Simulation summary

La2Pt4CuSb3 (P-4m2)
functional: r²SCAN
formation enthalpy: -0.93 eV/atom

Rb2SiO3 (P21/c)
functional: r²SCAN
hole effective mass m_h* at 4° from the (100) normal: 39 m0